Computed values

Si(110), with one H on each top Si atom, etch step (*Si)(*SiH)2SiF + H2O(g) → (*Si)(*SiH)SiF(OH) + *SiH2 (H2O breaking the Si-Si chain bond), 1.25 nm² cell | HSE06-D3(BJ)//r²SCAN+rVV10 (remark: its k-points omit Γ, so the gap may be too wide) | calculated band gap of the thin slab before the reaction step, including surface states: 2.51 eV | slab HOMO energy vs. vacuum before the reaction step: -5.70 eV | LUMO level of the slab before the etch step (E_vac = 0): -3.18 eV | calculated gap between the highest occupied and lowest unoccupied levels of the thin slab at the TS, including surface states: 2.40 eV | calculated E_gap (thin slab, incl. surface states, products adsorbed): 2.49 eV